Simulation summary

Compound & Case & Theory & Remark & ¹⁷O a$_{iso}$ [MHz] & ¹⁷O hyperfine coupling A$_{xx}$ (smallest-magnitude principal value) [MHz] & ¹⁷O HFC tensor principal value of intermediate magnitude [MHz] & Principal ¹⁷O HFCC (largest in magnitude) [MHz] \\
\hline
reduced-density amorphous InGaZnO$_4$ (ρ = 4.75 g cm⁻³) & O atom (neighbours Ga at 1.83 Å (which has 4 O), Zn at 1.96 Å (4 O), In at 2.11 Å (3 O); 1.76 Å from the defect) at an O vacancy (charge +1; the missing O was bonded to 1 In, 1 Ga and 2 Zn; nearest metals Zn at 2.1 Å, Ga at 2.2 Å, In at 2.4 Å, Zn at 2.9 Å and Zn at 2.9 Å) & HSE06 on r2SCAN geometries & not checked against measurements; a learned potential made the glass; this form is never the stable one in HSE06 & -75.4 & -63.6 & -64.3 & -98.3 \\
amorphous indium zinc oxide with an atomic In:Zn ratio of 1:5 & O atom (neighbours Zn at 1.92 Å (which has 4 O), Zn at 1.99 Å (4 O), Zn at 2.01 Å (4 O), In at 2.21 Å (5 O); 2.47 Å from the defect) at interstitial H (charge 0; as H on metal; nearest metals Zn at 1.7 Å, Zn at 1.8 Å, Zn at 2.9 Å, Zn at 3.2 Å and Zn at 3.2 Å) & DFT (r2SCAN) & a learned potential made the glass; this form is never the stable one in HSE06 & -29.2 & -12.9 & -13.1 & -61.6 \\
amorphous In-Ga-Zn oxide (In:Ga:Zn = 1:3:2) & O atom (neighbours Ga at 1.84 Å (which has 4 O), Ga at 1.88 Å (3 O), Zn at 2.03 Å (4 O), Zn at 2.37 Å (5 O); 2.85 Å from the defect) at an O vacancy (charge +1; the missing O was bonded to 1 In, 1 Ga and 2 Zn; nearest metals Ga at 1.6 Å, Zn at 1.8 Å, In at 2.6 Å, Zn at 2.8 Å and Ga at 3.4 Å) & HSE06 on r2SCAN geometries & not checked against measurements; a learned potential made the glass; this form is never the stable one in HSE06 & -53.1 & -41.8 & -42.5 & -74.8 \\
amorphous oxide with a metal composition of In:Ga:Zn = 5:1:6 & O atom (neighbours Zn at 1.88 Å (which has 4 O), Zn at 1.94 Å (4 O), Zn at 2.00 Å (4 O), In at 2.20 Å (6 O); 2.39 Å from the defect) at interstitial H (charge 0; as H on metal; nearest metals Zn at 1.7 Å, In at 2.3 Å, In at 2.5 Å, In at 3.1 Å and Zn at 3.2 Å) & LAK on r2SCAN geometries & a learned potential made the glass; the structure isn't a minimum in HSE06; this form is never the stable one in HSE06 & -32.5 & -15.0 & -15.3 & -67.2 \\
amorphous indium gallium oxide with an atomic In:Ga ratio of 1:1 & O atom (neighbours Ga at 1.87 Å (which has 3 O), Ga at 1.88 Å (4 O), In at 2.21 Å (6 O); 2.9 Å from the defect) at an O vacancy (charge +1; the missing O was bonded to 3 In and 1 Ga; nearest metals Ga at 1.8 Å, In at 2.3 Å, In at 2.6 Å, In at 2.7 Å and Ga at 3.6 Å) & LAK on r2SCAN geometries & not checked against measurements; a learned potential made the glass; this form is never the stable one in HSE06 & -63.2 & -51.4 & -51.8 & -86.4 \\
amorphous gallium zinc oxide with an atomic Ga:Zn ratio of 1:1 & O atom (neighbours Ga at 1.83 Å (which has 2 O), Ga at 1.86 Å (4 O), Ga at 1.93 Å (5 O); 2.95 Å from the defect) at an O vacancy holding one H (charge 0; as H on metal; the missing O was bonded to 2 Ga and 1 Zn; nearest metals Ga at 1.6 Å, Ga at 1.9 Å, Zn at 2.5 Å, Zn at 3.0 Å and Zn at 3.3 Å) & LAK on r2SCAN geometries & not checked against measurements; a learned potential made the glass; this form is never the stable one in HSE06 & -44.7 & -31.4 & -32.2 & -70.4 \\
amorphous indium gallium oxide with an atomic In:Ga ratio of 1:5 & O atom (neighbours Ga at 1.89 Å (which has 3 O), Ga at 2.03 Å (5 O), In at 2.29 Å (6 O); 2.49 Å from the defect) at an O vacancy (charge +1; the missing O was bonded to 3 Ga; nearest metals Ga at 1.6 Å, Ga at 1.8 Å, Ga at 2.1 Å, Ga at 3.2 Å and Ga at 3.9 Å) & HSE06 on r2SCAN geometries & not checked against measurements; a learned potential made the glass; this form is never the stable one in HSE06 & -45.7 & -31.3 & -31.8 & -74.0 \\
amorphous Ga-Zn oxide (Ga:Zn = 2:1) & O atom (neighbours Ga at 1.88 Å (which has 4 O), Ga at 1.89 Å (3 O), Ga at 1.92 Å (4 O); 3.13 Å from the defect) at an O vacancy (charge +1; the missing O was bonded to 3 Ga; nearest metals Ga at 1.8 Å, Ga at 1.8 Å, Ga at 2.6 Å, Ga at 3.5 Å and Ga at 3.5 Å) & HSE06 on r2SCAN geometries & not checked against measurements; a learned potential made the glass; this form is never the stable one in HSE06 & -57.1 & -45.2 & -45.8 & -80.3 \\